Q: What does GW (G0W0@r2SCAN) give for PtS2 in R-3m, #166?
A: The calculated energy gap is 2.12 eV.
In the lab, PtS2 (P-3m1) shows a band gap of 0.95 eV (layer-type structure).

Task: estimate the DFT (r2SCAN) result for CaRh3O4 in Pm-3n.
Answer: mean atoms-in-molecules (AIM) charge on Ca 1.57 e, mean atoms-in-molecules (AIM) charge on Rh 0.89 e and mean atoms-in-molecules (AIM) charge on O -1.06 e

Q: What does DFT (r2SCAN) give for ZnIrNi2B in P4/mmm, #123?
A: The ⟨V_Bader⟩(Ni) is 11.3 Å^3, the ⟨V_Bader⟩(Ir) is 18.0 Å^3, the ⟨V_Bader⟩(Zn) is 11.6 Å^3 and the ⟨V_Bader⟩(B) is 6.2 Å^3.

Q: What does r2SCAN+rVV10 give for CrPSe2S2 in C2/m?
A: The mean atoms-in-molecules (AIM) charge on Cr is 1.34 e, the mean atoms-in-molecules (AIM) charge on P is 0.90 e, the mean atoms-in-molecules (AIM) charge on Se is -0.39 e and the mean atoms-in-molecules (AIM) charge on S is -0.73 e.